First-principles data

Compound & Symmetry & System & Functional & Remark & Result \\
\hline
amorphous In-Ga oxide (In:Ga = 1:5) & - & Ga atom (neighbours O at 1.93, 1.93, 1.95, 1.97 and 2.25 Å; H at 1.89 Å; nearest metal Ga at 2.97 Å; 1.89 Å from the defect) at interstitial H (charge -1; as H on metal; nearest metals Ga at 1.9 Å, In at 1.9 Å, Ga at 3.0 Å, Ga at 3.2 Å and Ga at 3.5 Å) & r2SCAN ΔSCF & not checked against measurements; a learned potential made the glass; usually not the lowest form at this charge; without the cell's charged background, about 0.2 eV higher per unit of positive charge & Ga 2p core-level binding energy shift relative to the Ga average in the defect-free film 0.05 eV \\
amorphous In-Ga-O with In:Ga = 1:1 & - & Ga atom (neighbours O at 1.89, 1.93, 1.97, 2.01 and 2.04 Å; nearest metal In at 3.01 Å), sample 7, generated by quenching, no defect introduced & HSE06 ΔSCF on r2SCAN geometries & not checked against measurements; a learned potential made the glass & Ga 2p core-level binding energy shift relative to the Ga average in the defect-free film -0.04 eV \\
amorphous multicomponent oxide with In, Ga and Zn cations in a mole ratio of 3:2:1 & - & nearest metal to an H on metal at an O vacancy holding one H (charge -1; with two electrons trapped on metals) & LAK ΔSCF on r2SCAN geometries & not checked against measurements; a learned potential made the glass; without the cell's charged background, about 0.2 eV higher per unit of positive charge; most sites may ionize in a larger cell; some sites include a lasting rearrangement of the glass; most sites are probably less stable than at charge +1 & mean Ga 2p core-level binding-energy shift over 15 Ga sites (relative to the Ga mean in the defect-free film) -0.06 eV; Ga 2p CLS (min. of 15 Ga sites, site BE minus average Ga BE in the defect-free film) -0.46 eV; Ga 2p core-level shift (CLS) from the mean Ga 2p BE of the defect-free film, maximum across the 15 sites that are Ga 0.61 eV; chemical shift of the Ga 2p binding energy with respect to its average in the defect-free film, averaged over the 7 Ga atoms bound to 3 O and 1 H 0.02 eV; chemical shift of the Ga 2p binding energy with respect to its average in the defect-free film, averaged over the 8 Ga atoms bound to 4 O and 1 H -0.13 eV; mean In 3d core-level binding-energy shift over 12 In sites (relative to the In mean in the defect-free film) -0.14 eV \\
amorphous Ga2O3 (a-Ga2O3) & - & Ga atom (with a share of the trapped electrons; neighbours O at 1.85, 1.89 and 1.92 Å; nearest metal Ga at 2.41 Å; 5.18 Å from the defect) at interstitial H (charge -1; as a hydroxyl; nearest metals Ga at 2.4 Å, Ga at 2.6 Å, Ga at 2.8 Å, Ga at 2.8 Å and Ga at 2.9 Å) & LAK ΔSCF on r2SCAN geometries & not checked against measurements; a learned potential made the glass; metals trap two of the electrons; without the cell's charged background, about 0.2 eV higher per unit of positive charge & Ga 2p core-level binding energy shift relative to the Ga average in the defect-free film -0.43 eV \\
amorphous Ga-Zn-O with Ga:Zn = 5:1 & - & Ga atom (with a share of the trapped electrons; neighbours O at 1.87, 1.89 and 1.91 Å; nearest metal Ga at 2.42 Å; 1.61 Å from the defect) at an O vacancy holding one H (charge -1; as H on metal; the missing O was bonded to 2 Ga and 1 Zn; nearest metals Ga at 1.6 Å, Ga at 1.6 Å, Zn at 2.3 Å, Ga at 2.9 Å and Ga at 3.1 Å) & r2SCAN ΔSCF & not checked against measurements; a learned potential made the glass; metals trap two of the electrons; without the cell's charged background, about 0.2 eV higher per unit of positive charge & Ga 2p core-level binding energy shift relative to the Ga average in the defect-free film -0.62 eV \\
amorphous Ga-Zn oxide (Ga:Zn = 1:2) & - & Ga atom (with a share of the trapped electrons; neighbours O at 1.86, 1.92 and 1.96 Å; nearest metal Ga at 2.48 Å; 1.73 Å from the defect) at an O vacancy (charge 0; the missing O was bonded to 3 Ga; nearest metals Ga at 1.4 Å, Ga at 1.7 Å, Ga at 2.4 Å, Zn at 3.4 Å and Zn at 3.7 Å) & HSE06 ΔSCF on r2SCAN geometries & not checked against measurements; a learned potential made the glass; includes a lasting rearrangement of the glass & Ga 2p core-level binding energy shift relative to the Ga average in the defect-free film -0.04 eV \\
pseudomorphic Al0.25Ga0.75N/GaN(0001) & - & Ga atom (bonded to 3 N at 1.88 Å and 1 H at 1.95 Å; bonded to the added H; 4.3 Å into the GaN from the interface at the Ga face (0001) of GaN) at interstitial H (charge +1; 2.4 Å into the GaN from the interface at the Ga face (0001) of GaN) in a stack & r2SCAN ΔSCF on HSE06 geometries & atoms' shifts narrowly missed their lab check; one small model of the interface; the alloy is an ordered stand-in & XPS binding-energy shift of Ga 2p from the same atom's defect-free value 1.10 eV \\
amorphous Ga-Zn-O with Ga:Zn = 2:1 & - & Ga atom (with a share of the trapped electrons; neighbours O at 1.87, 1.91 and 2.01 Å; nearest metal Ga at 2.43 Å; 1.79 Å from the defect) at an O vacancy (charge 0; the missing O was bonded to 2 Ga and 2 Zn; nearest metals Ga at 1.6 Å, Ga at 1.8 Å, Zn at 2.5 Å, Zn at 2.6 Å and Zn at 2.8 Å) & HSE06 ΔSCF on r2SCAN geometries & not checked against measurements; a learned potential made the glass & Ga 2p core-level binding energy shift relative to the Ga average in the defect-free film -0.19 eV \\
amorphous In-Ga-O with In:Ga = 1:2 & - & Ga atom (neighbours O at 1.85, 1.87, 1.87 and 1.90 Å; nearest metal Ga at 3.09 Å; 2.34 Å from the defect) at an O vacancy (charge +2; the missing O was bonded to 1 In and 2 Ga; nearest metals Ga at 2.0 Å, Ga at 2.3 Å, In at 2.5 Å, Ga at 2.9 Å and Ga at 3.1 Å) & LAK ΔSCF on r2SCAN geometries & not checked against measurements; a learned potential made the glass; without the cell's charged background, about 0.2 eV higher per unit of positive charge & Ga 2p core-level binding energy shift relative to the Ga average in the defect-free film 0.54 eV \\
zinc-blende GaP & F-43m & N on P's site next to a vacancy of P, charge +3, atom: Ga with 1 N at 1.95 Å and 2 P at 2.34 Å, 2.0 Å from the defect & HSE06 ΔSCF on r2SCAN geometries & such values missed their lab check, which had only other elements; one k-point can split like atoms by about 0.3 eV & Ga 2p core-level shift (CLS) referenced to the ideal bulk crystal 1.78 eV \\
aluminum nitride (AlN) & - & Ga_Al–Ti_Al complex, charge +1, atom: Ga with 4 N at 1.93 to 1.99 Å, part of the defect & HSE06 ΔSCF on r2SCAN geometries & such values missed their lab check, which had only other elements & Ga 2p XPS chemical shift vs. Ga on the Al site (q = 0) 0.59 eV \\
gallium arsenide (GaAs) & - & N_As–Te_As complex, charge +1, atom: Ga with 1 N at 2.03 Å, 2 As at 2.48 Å and 1 Te at 2.74 Å, 2.0 Å from the defect & r2SCAN ΔSCF & such values missed their lab check, which had only other elements; one k-point can split like atoms by about 0.3 eV & Ga 2p core-level shift (CLS) referenced to the ideal bulk crystal 0.75 eV; initial-state contribution to the Ga 2p core-level shift relative to the perfect crystal 0.63 eV; final-state contribution to the Ga 2p core-level shift relative to the perfect crystal 0.12 eV \\